First-principles data

Crystal & Symmetry & Case & Functional & Result \\
\hline
FeAl & Pm-3m & (110) surface, 8.1 Å film & PBEsol & net spin moment 0.73 μB/atom \\
tetragonal SnSi$_2$ & I4$_1$/amd & (110) slab, thickness t = 8.7 Å & LDA & density of states N(E) averaged over approximately E$_F$ ± 0.2 eV 0.509 states/eV per atom \\
Hf3ZrO8 & P2/m & neutral Hf vacancy (site 2 of 2), 24-atom cell & TPSS & theoretical largest energy gap near the Fermi level 2.965 eV; theoretical energy gap between occupied and unoccupied states 0.000 eV \\
Ga3BP3Sb & P3m1 & - & PBEsol & density of states N(E) averaged over approximately E$_F$ ± 0.4 eV 0.137 states/eV per atom \\